Calculated properties

Na2LaYO4 in C2/m, -1% uniaxial strain along [100]; LDA (VWN); CBM effective mass 0.45 m_0
GaInSc₂O₆ in R3; hybrid DFT (HSE06); computed energy band gap 4.74 eV
trinickel silicide in Pm-3m, -1% (001) biaxial strain; PET-OMat-S (machine-learned potential); strain energy per atom 2.257 meV per atom; direction-averaged in-plane stress σ_ip (positive for tension) -3.413 GPa
gamma-CuTi-type AgZr; DFT-PBE (remark: without LO-TO splitting); highest optical phonon frequency at Γ 204 cm⁻¹
strontium cerate in P3m1, -3% (0001) biaxial strain; DFT-PBE; ε_s 22.6
Zn₃MgO₄ in P3m1, -0.5% (11-20) biaxial strain; rigid-ion Morse (force field); atomic volume 11.7 Å3/atom
Cd₃SSeTe in P3m1, +3% (0001) biaxial strain; Stillinger-Weber (force field); strain energy per atom 15.52 meV per atom; direction-averaged in-plane stress σ_ip (positive for tension) 2.845 GPa
RuAg in Cmmm; DFT-PBE (remark: doubtful); spin polarization near the Fermi level 5.48 %
2H-aluminium phosphide; hybrid DFT (HSE06); computed energy band gap 2.67 eV [measured: AlP (F-43m): band gap = 2.45 eV (300 K)]
α-gallium, +1% equibiaxial strain in (100), other strain components zero; DFT-PBEsol; electronic DOS in a window of about ±0.2 eV centered on the Fermi energy 0.216 states/eV per atom; mean magnitude of the group velocity on the Fermi surface 7.872 10⁵ m/s
Rb2InVF6 in P-1; PBE+U; atomic volume 19.2 Å3/atom
Al₈TaTi₃ in Imm2; PET-OMat-S (machine-learned potential); formation enthalpy -0.39 eV per atom
Al₂ScInN₄ in Pm; PET-MAD-S 1.6 (machine-learned potential); K_0 172 GPa
Ga₃Sb₂N, atomically thin sheet; DFT (r2SCAN); E_vac − E_F 4.65 eV
In₂CdGeO₆ in P-6m2, pressurized to 8 GPa; DFT-PBE; change in cell volume -6.442 %
Co₁₁Rh in Pmm2, pressurized to 10 GPa; DFT (LDA); electronic DOS in a window of about ±0.4 eV centered on the Fermi energy 1.321 states/eV per atom; spin polarization near the Fermi level -1.48 %; maximum atom-resolved spin moment 1.556 Bohr magnetons